DFT results

According to r²SCAN, hexagonal ScAl₃B₈ (scandium aluminum boride) (P6/mmm) has a formation energy of -0.3 eV per atom.
According to r²SCAN+D3, orthorhombic NaNH₂ (Amm2) has a calculated band gap of 2.7 eV.
According to r²SCAN, orthorhombic K₂SiP₂ (Ibam) has a calculated band gap of 1.5 eV.
According to r²SCAN+rVV10, trigonal YBeI (yttrium beryllium iodide) (P-3m1) has a magnetic moment of 0.1 μB per atom.
According to a learned potential, harmonic, on a structure that the potential relaxed and DFT didn't, orthorhombic CsErZnTe₃ (cesium erbium zinc telluride) (Cmcm) (element: Cs) has a lowest optical phonon at Γ (negative if imaginary) by a learned potential of 29 cm⁻¹, a highest phonon at Γ without the LO shift by a learned potential of 194 cm⁻¹, a lowest phonon among the waves that double the cell (negative if imaginary) by a learned potential of 16 cm⁻¹, a most imaginary phonon (negative, or 0 if there is none) by a learned potential of 0 cm⁻¹, a top of the phonon spectrum by a learned potential of 200 cm⁻¹ and a mean phonon frequency by a learned potential of 98 cm⁻¹.
At the r²SCAN level, monoclinic LiLaSb₂ (lithium lanthanum antimonide) (P2₁/m) shows a volume of 27 Å³ per atom.
At the r²SCAN+rVV10 level, Cu2GaCrO4 (P-3m1) shows a magnetic moment of 0.0 μB per atom.
At the r²SCANh level, trigonal TlCrSn₂S₆ (thallium chromium tin sulfide) (P-31m) shows a band gap by r2SCANh of 1.84 eV and an excess of the least direct gap over the band gap by r2SCANh of 0.11 eV.
At the r²SCAN level, monoclinic CdZnGe₂O₆ (P2₁/c) shows a formation energy of -1.7 eV per atom.
According to r²SCAN, anatase-type ZrO₂ (I4₁/amd) has an electronic permittivity of 4.12, a lowest optical vibration of 134 cm⁻¹, a highest vibration at Γ, with the longitudinal shift of 791 cm⁻¹, a largest principal refractive index of 2.04 and a largest principal Born charge of Zr of 5.44 e. Experimentally, ZrO2 (tetragonal, P42/nmc) has an electronic permittivity of 4.9 (average over directions).
According to anisotropic Eliashberg theory in PBEsol, cubic CuBe intermetallic (P2₁3) has a superconducting temperature by anisotropic Eliashberg theory of 5.4 K.
According to HSE06+D3, alpha-HfNI has a volume of 23 Å³ per atom.
At the GGA-PBE level, tetragonal Ta₂W₅Ru intermetallic (P4/mmm) (wavelength: 633, thickness: 10) shows a least plasma energy over polarisations of 3.95 eV, a reflectance at 633 nm of 56 %, a plasmonic quality −ε1/ε2 at 633 nm of 0.00, a lightness L* of 80, a redness a* of 0.00 and a yellowness b* of 1.
According to r²SCAN, NaBi2InO6 (R3) has a volume of 14 Å³ per atom.
According to r²SCAN, GaRh3O6 (R3) (temperature: 300) has a lattice thermal conductivity in its best direction at 300 K by the Boltzmann equation in r2SCAN of 32.32 W/(m K), a mean lattice thermal conductivity with one isotope of each element at 300 K by the Boltzmann equation in r2SCAN of 31.21 W/(m K), a share of the heat-carrying phonons' scattering that is by four-phonon collisions at 300 K by the Boltzmann equation in r2SCAN of 3 % and a free path beyond which half of the heat is carried at 300 K by the Boltzmann equation in r2SCAN of 143.8 nm.
At the r²SCAN+rVV10 level, rhombohedral ZnBeSi₂O₆ (R-3) shows a formation energy of -2.7 eV per atom.
At the r²SCAN+rVV10 level, orthorhombic Th₃Tl₅ intermetallic (Cmcm) shows a spin polarisation of the current, negative for the minority spin of 0.0 %, a root-mean-square Fermi velocity of 3.72 10⁵ m/s, a lowest plasma frequency of any direction of 2.54 eV, a resistivity times mean free path of 28.6 10⁻¹⁶ Ω m², a resistivity times mean free path, along the best axis of 28.1 10⁻¹⁶ Ω m² and a resistivity times mean free path, along the worst axis of 29.3 10⁻¹⁶ Ω m².
According to r²SCAN, cubic Yb₃InN (ytterbium indium nitride) (Pm-3m) has a formation energy of -1.0 eV per atom.
At the GGA-PBEsol level, tetragonal LaRuSn intermetallic (P4/nmm) shows a density of 8.15 g/cm³ and a states at Fermi level of 1.14 per eV per atom.
At the r²SCAN+rVV10 level, orthorhombic Nb₄O₉I₂ (Imm2) shows a density of 5.06 g/cm³, an energy above competing phases of 34 meV/atom and a cohesive energy of 6.23 eV/atom.
At the r²SCAN, from the Fermi surface level, trigonal ScCuBeP₂ (scandium copper beryllium phosphide) (P3m1) shows a mean plasma frequency of 0.90 eV.
At the r²SCAN level, monoclinic TlCu₃Se₂ (thallium copper selenide) (C2/m) shows a formation energy of -0.2 eV per atom.
At the PBEsol, harmonic level, tetragonal SrS₃ (strontium sulfide) (P-42₁m) shows a lowest optical phonon at Γ (negative if imaginary) by PBEsol of 92 cm⁻¹, a highest phonon at Γ without the LO shift by PBEsol of 451 cm⁻¹, a lowest phonon among the waves that double the cell (negative if imaginary) by PBEsol of 46 cm⁻¹, a most imaginary phonon (negative, or 0 if there is none) by PBEsol of 0 cm⁻¹, a top of the phonon spectrum by PBEsol of 455 cm⁻¹ and a mean phonon frequency by PBEsol of 196 cm⁻¹.
According to a learned potential, at 300 K with vibrations, on a structure that the potential relaxed and DFT didn't, hexagonal Zr₃IrTe₃ (zirconium iridium telluride) (P6₃/m) has a volume at 300 K with vibrations by a learned potential of 28.81 Å³ per atom.